Computed values

## As vacancy near the Al₂O₃/Ga-terminated GaAs(001) interface, interface 1 (Al₂O₃ on the upper cation-terminated (001) face of GaAs), 7.6 Å into GaAs, bonded to 4 Ga
DFT-r2SCAN results
remark: one site in one model; shallow levels aren't counted; the defect moves or rebonds away from this site
stable charge state q at E_F = E_V (GaAs): 1 e
q (E_F at GaAs CBM): -3 e